Calculated properties

Q: What does harmonic transition-state theory on rev-vdW-DF2 give for the reaction TiCl4* → TiCl3* + Cl* on Al-terminated Al3Ti(110) (remark: this method missed its lab check on barriers)?
A: The log10 k_f(200 °C) in s⁻¹ is 7.5, the log10 k_f(300 °C) in s⁻¹ is 8.5, the log10 k_f(400 °C) in s⁻¹ is 9.2, the common logarithm of the rate constant of the back reaction in s⁻¹ per site, at 300 °C and unit coverages is 11.0 and the log10 of the reactive sticking coefficient at 300 °C is 0.0.

Q: What does PBEsol ΔSCF on r2SCAN+rVV10 geometries give for a C atom (in C2H6N; bonded to 3 H and N; one of 2 alike) of the adsorbed product of the step Ge-H* + SiMe3(NMe2) → Ge-NMe2* + SiHMe3 on 2×1-reconstructed Ge(100) slab with both atoms of every dimer singly H-terminated (surface coverage 0.78 nm⁻²) (remark: not checked against measurements; the product may have lower forms)?
A: The shift in carbon 1s binding energy from its value for C bonded to 3 H and one N in N,N-dimethyltrimethylsilylamine vapour is -1.24 eV.

Task: estimate the scalar-relativistic CCSD(T) result for an isolated neutral Li–Cu atom pair (lowest electronic state found, classical scattering, repulsive part of the potential, vs. center-of-mass energy) (remark: not checked against measurements).
Answer: σ_MT(E = 100 eV) 1.48 Å², σ_MT(E = 300 eV) 0.755 Å², σ_MT(E = 1000 eV) 0.306 Å² and σ_MT(E = 3000 eV) 0.119 Å²

Task: estimate the r2SCAN on HSE06 geometries result for an oxygen-site vacancy paired with substitutional carbon on the nitrogen site in sinoite (disilicon dinitride oxide) (charge 0, spin 1/2, about C1 symmetry, nucleus: Si with 2 N at 1.76 to 1.77 Å and 1 C at 1.84 Å, 1.84 Å from the atom with the most spin).
Answer: net spin within the atom's Voronoi cell 0.008 electrons

Task: estimate the ωB97M(2)//PBE0-D3(BJ) result for the gas-phase reaction Ir(hfac)(CO)2 → Ir(hfac)(CO) + CO (hfac: hexafluoroacetylacetonate) (remark: not checked against measurements).
Answer: reaction enthalpy at 298 K 293.8 kJ mol⁻¹

Task: estimate the rev-vdW-DF2//r2SCAN+rVV10 result for SiCl4/r-GeO2(110) (clean) (coverage 0.93 per nm², reacted: split into SiCl3 (on O) and Cl (on Ge), 1 Si-Cl bond opened) (remark: not checked against measurements; depends on the slab's thickness; other products may be lower).
Answer: adsorption energy with surface reaction, referenced to the gas-phase molecule (exothermic negative) -1.62 eV

Q: What does LDA + Kubo-Greenwood on PBEsol geometries give for randomly distributed substitutional Si on Ir sites in iridium monosilicide in Pnma, no. 62 (6.0 defects per 100 lattice sites, i.e. 12% of the Ir sublattice, static lattice, directionally averaged) (remark: not checked against measurements; part may come from the host's own distortion; a cell changed shape, which a film might not allow)?
A: The residual electrical resistivity is 255 uOhm cm and the ρ_res/c (c = defect concentration) is 42 μΩ cm per % of sites.

Q: What does LAK on r2SCAN geometries give for an O atom (neighbours Zn at 1.93 Å (which has 3 O), In at 2.07 Å (4 O), In at 2.10 Å (6 O); 2.83 Å from the defect) at an O vacancy holding one H (charge -1; as H on metal; the missing O was bonded to 3 In and 1 Zn; nearest metals In at 1.9 Å, Zn at 2.3 Å, In at 2.3 Å, In at 2.5 Å and In at 3.7 Å) in amorphous In-Ga-Zn oxide (In:Ga:Zn = 5:1:3) (remark: such values missed their lab check; a learned potential made the glass; it may ionize in a larger cell; metals trap two of the electrons, and in HSE06 such forms are almost never as stable as charge +1; the sign means little, as η is near 1)?
A: The ¹⁷O quadrupolar coupling constant C_Q is -3.47 MHz and the asymmetry η_Q of the quadrupole coupling tensor is 0.91.

Q: What does CCSD(T)//ωB97X-D3(BJ) give for gaseous MoF2Cl3 (name: trichlorodifluoromolybdenum) (remark: not checked against measurements; a large triples correction)?
A: The vertical ionization energy is 9.66 eV.

Q: What does HSE06 hybrid DFT give for the selenium–vacancy pair in silicon-I (net magnetization 1 μB (q = +1), 2 μB (q = 0)) (remark: the spin is unsure; the carrier changes its orbital on the way; from an extrapolated curve; such barriers missed their lab check, and real ones can be far lower)?
A: The classical barrier for hole capture at charge state 0 (configuration-coordinate diagram) is 0.14 eV.

Q: What does transition-state theory with Eckart tunneling on ωB97M-V//ωB97X-D3(BJ) give for the gas-phase protolysis Cu(iPr-amd) + N2H4 → Cu(NH2NH) + HiPr-amd (HiPr-amd: N,N'-diisopropylacetamidine, iPr-amd: N,N'-diisopropylacetamidinate) (remark: this method missed its lab check on rates; in ωB97M-V at 300 °C it's limited by the products' separation, so only an upper bound; overstated, as the saddle lies below the reactants; the pair may be trapped as a complex)?
A: The log10 k at 100 °C (high-pressure limit, k in cm³ molecule⁻¹ s⁻¹) is -19.2, the log10 k at 200 °C (high-pressure limit, k in cm³ molecule⁻¹ s⁻¹) is -16.8, the log10 k at 300 °C (high-pressure limit, k in cm³ molecule⁻¹ s⁻¹) is -15.3 and the log10 k at 400 °C (high-pressure limit, k in cm³ molecule⁻¹ s⁻¹) is -14.1.

Task: estimate the HSE06 on r2SCAN geometries result for an O atom (neighbours Ga at 1.84 Å (which has 4 O), Zn at 2.01 Å (4 O), In at 2.10 Å (5 O); 2.46 Å from the defect) at an O vacancy (charge +2; the missing O was bonded to 2 In and 1 Zn; nearest metals In at 2.2 Å, Zn at 2.4 Å, In at 2.4 Å, In at 3.1 Å and Zn at 3.2 Å) in non-crystalline In–Ga–Zn oxide with [In]:[Ga]:[Zn] = 2:1:1 (remark: such values missed their lab check; a learned potential made the glass).
Answer: ¹⁷O quadrupolar coupling constant C_Q 4.19 MHz and asymmetry η_Q of the quadrupole coupling tensor 0.78

Q: What does ωB97M-V without VV10//ωB97X-D3(BJ) give for gaseous SnHCl2 (name: dichlorohydridotin)?
A: The dipole moment μ is 2.60 D.

Task: estimate the LAK on r2SCAN geometries result for an In atom (bonded to 5 O; 2.67 Å from the defect) at interstitial H (charge -1; as a hydroxyl; nearest metals In at 2.5 Å, In at 2.7 Å, Zn at 2.8 Å, In at 2.8 Å and In at 3.1 Å) in low-density a-InGaZnO4 (ρ = 5.24 g/cm³) (remark: such values missed their lab check, which had only other elements; a learned potential made the glass; metals trap two of the electrons, and in HSE06 such forms are almost never as stable as charge +1; includes a lasting rearrangement of the glass).
Answer: C_Q(¹¹⁵In) -304 MHz

Q: What does r2SCAN meta-GGA give for B on Ga's site next to interstitial H in wurtzite GaN in P63mc (charge +1, Cs symmetry, local vibrational mode: the 13th highest of 13, in a phonon gap) (remark: its lab check passed, but had no case like this)?
A: The wave number within the harmonic approximation is 388 cm⁻¹, the harmonic LVM frequency for ¹⁰B instead of ¹¹B at the defect B site is 392 cm⁻¹ and the harmonic vibrational frequency with one ¹⁴N atom 1.52 Å from the defect's B replaced by ¹⁵N is 384 cm⁻¹.

Q: What does HSE06-D3(BJ)//r2SCAN+rVV10 give for the reaction [C4H9O3P]H* + HfCl4 → [C4H9O3P]HfCl3* + HCl at a full inhibitor layer of butylphosphonic acid (bound by BuPO3H2 + OH* → PC4H10O3* + H2O; 3.3 per nm²), less one molecule per cell, on amorphous HfO2 with 6.7 OH per nm² (1.19 nm² cell) (remark: not checked against measurements; one patch of a glass that a learned potential made; the reference layer relaxed to a lower form)?
A: The E_TS relative to the separated reactants is -0.99 eV, the E_a from the adsorbed state is 0.98 eV, the energy of the adsorbed products relative to the separated reactants is -1.26 eV and the reaction energy between isolated reactants and isolated products is -1.13 eV.

Task: estimate the rev-vdW-DF2 result for a parallel bilayer of InSe in AbbA AbbA stacking (compressive normal stress of 4 GPa across the layers, letters run bottom to top, capital letters denote anions) (remark: not checked against measurements; sensitive to the choice of valence shells).
Answer: energy (enthalpy) relative to AbbA BccB stacking 353.08 meV per unit cell and interlayer distance between facing atomic planes 3.299 Å

Q: What does HSE06 hybrid DFT give for substrate-free 1L 2H-WSe2 containing an intralayer Mn interstitial (remark: the same atoms are lower as another defect; a hybrid suits the metal reservoir poorly; not checked against measurements)?
A: The formation enthalpy of the neutral defect relative to α-Mn is 3.87 eV.

Q: What does LAK on r2SCAN geometries give for a Ga atom (bonded to 5 O; 3.27 Å from the defect) at an O vacancy (charge 0; the missing O was bonded to 3 Ga; nearest metals Ga at 1.5 Å, Ga at 1.7 Å, Ga at 2.7 Å, Zn at 3.1 Å and Zn at 3.2 Å) in amorphous ternary oxide containing gallium and zinc in a mole ratio of 1 to 1 (remark: such values missed their lab check; a learned potential made the glass)?
A: The C_Q(⁷¹Ga) is -19.8 MHz.

Task: estimate the DFT-LDA result for Y-doped polar orthorhombic Hf0.5Zr0.5O2 (Pca2₁) with Y on 6.25% of cation sites and charge-compensating vacancies on 1.56% of O sites (Hf15Zr15Y2O63 SQS (one configuration), (001) film strained biaxially by +1%, collective polarization reversal, o-t-o path) (remark: the same calculation in r2SCAN+rVV10 missed its lab check; the tetragonal structure is no minimum here, so the path may pass by others; real films switch at far lower fields).
Answer: intrinsic coercive field from max. dE/dP along the path, forward switching 10.2 MV/cm and theoretical intrinsic coercivity from the steepest slope of the polarization-reversal path, backward 8.7 MV/cm

Task: estimate the r2SCAN with spin–orbit coupling + Boltzmann transport with a constant mean free path result for SrGaGe in P63/mmc, no. 194 (after r2SCAN structural relaxation) (remark: the same calculation in r2SCAN missed its lab check; the mean Hall coefficient's sign depends on the scattering that is assumed).
Answer: ordinary Hall coefficient R_0 at 295 K in a weak field parallel to a (negative for electron-like carriers) -1.62 ×10⁻¹⁰ m³/C, 295 K low-field ordinary Hall coefficient (B along c, electrons negative, holes positive) 4.54 ×10⁻¹⁰ m³/C and directional mean of the ordinary Hall coefficient for ω_cτ ≪ 1 at 295 K (R_H < 0 for electrons) 0.430 ×10⁻¹⁰ m³/C

Q: What does optB88-vdW//rev-vdW-DF2 give for the reaction 2 Ru(dmbd)(CO)3(g) + 3 SiCl4(g) + 4 H2(g) → Ru2Si3(s) + 4 CH3CCH(g) + 6 CO(g) + 12 HCl(g) (dmbd: 2,3-dimethylbutadiene) (remark: this method missed its lab check, putting depositions too far uphill)?
A: The electronic energy of reaction is 19.79 eV, the free energy change of the reaction at 200 °C, 1 bar of each gas is 9.11 eV, the free energy change of the reaction at 300 °C, 1 bar of each gas is 7.11 eV and the free energy change of the reaction at 400 °C, 1 bar of each gas is 5.12 eV.

Q: What does r2SCAN meta-GGA give for an O atom (bonded to 1 In and 2 Zn at 1.95 to 2.05 Å) in amorphous In-Ga-Zn oxide (In:Ga:Zn = 1:1:2) (defect-free, quenched sample 6) (remark: such values missed their lab check; a learned potential made the glass)?
A: The ¹⁷O quadrupolar coupling constant C_Q is 5.53 MHz and the asymmetry η_Q of the quadrupole coupling tensor is 0.48.

Task: estimate the HSE06 hybrid DFT result for a native nitrogen interstitial in β-silicon nitride (charge +2, spin 1/2, about Cs symmetry, nucleus: N with 1 N at 1.17 Å and 2 Si at 1.94 Å, part of the defect, 1.17 Å from the atom with the most spin).
Answer: ¹⁴N HFC principal value A_ii (lowest in magnitude) 12.4 MHz, principal component of A(¹⁴N) with the second-largest magnitude -14.1 MHz, ¹⁴N HFC tensor principal value of greatest magnitude -21.3 MHz and core-polarization contribution to the ¹⁴N isotropic hyperfine coupling constant -5.87 MHz

Q: What does scalar-relativistic r2SCAN give for an isolated neutral Sc–Mo atom pair (lowest electronic state found, positive when Mo carries the partial positive charge)?
A: The μ(R = 0.25 Å) is 2.00 D, the μ(R = 0.3 Å) is 1.47 D, the μ(R = 0.35 Å) is -0.74 D, the μ(R = 0.4 Å) is -1.88 D, the μ(R = 0.45 Å) is -1.73 D and the μ(R = 0.5 Å) is -2.38 D.

Q: What does DD-r2SCAN give for Ge on N's site in wurtzite AlN in P63mc (in its lowest form at each charge) (remark: not checked against measurements)?
A: The defect relaxation volume for q = 0 is 18.3 Å³, the biaxial strain coefficient of the formation energy, (001) plane, tensile strain positive, charge state q = 0 is -347 meV/%, the rate of change of the formation energy with uniaxial-stress tensile strain along [100], q = 0, lowest value over orientations is -167 meV/% and the strain sensitivity of the defect formation energy under [100] uniaxial tensile stress, signed maximum over orientations (q = 0) is -102 meV/%.

Q: What does HSE06 on r2SCAN geometries give for an In atom (bonded to 5 O at 2.05 to 2.31 Å) in non-crystalline In–Ga–Zn oxide with [In]:[Ga]:[Zn] = 3:1:2 (pristine structure from quench run 5) (remark: such values missed their lab check, which had only other elements; a learned potential made the glass)?
A: The C_Q(¹¹⁵In) is -297 MHz.

Q: What does PBEsol on HSE06 geometries give for substitutional iron on the zirconium site in monoclinic zirconia in P21/c, no. 14 (charge -1, spin 5/2, about C1 symmetry, nucleus: Zr with 7 O at 2.03 to 2.31 Å, 3.83 Å from the atom with the most spin)?
A: The net spin within the atom's Voronoi cell is 0.016 electrons.

Q: What does r2SCAN-D4/SMD//B3LYP-D4 with no outer waters give for the aqueous conversion of C4H5O4⁻ (singlet, protonated at carboxyl O) to C4H5O4⁻ (singlet, closed by a hydrogen bond from an acidic OH to another of its oxygens, protonated at carboxyl O) (ligand, in any protonation state: succinate) (remark: not checked against measurements)?
A: The standard Gibbs energy change at 25 °C is -23.4 kJ mol⁻¹.

Task: estimate the B3LYP-D4/C-PCM with no outer waters result for [MoCl3(OH)(H2O)2]⁻ in aqueous solution (quartet state, octahedral geometry).
Answer: O–H distance for the bond involving the most positive hydrogen atom 0.972 Å, zero point energy E_ZP 169.5 kJ mol⁻¹ and co-ordination number of the molybdenum centre 6

Q: What does harmonic transition-state theory on rev-vdW-DF2 give for the reaction MoO(OH)I2* → MoO2I2* + H* on Mo(321) (remark: this method missed its lab check on barriers; a bond is so stretched that an adsorbate may be little more than its pieces; the barrier may be far too high, as the path may not begin at the reactant's lowest pose)?
A: The log10 k_f(200 °C) in s⁻¹ is 6.3, the log10 k_f(300 °C) in s⁻¹ is 7.5 and the log10 k_f(400 °C) in s⁻¹ is 8.3.

Q: What does TASK on r2SCAN geometries give for Si-substituted GaAs (F-43m, 3.7% Si occupancy on the Ga site, 8.1×10²⁰ cm⁻³) (neutral dopants arranged periodically, fixed undoped r2SCAN cell, without spin-orbit interaction) (remark: not checked against measurements)?
A: The number of free electrons per dopant atom is 1.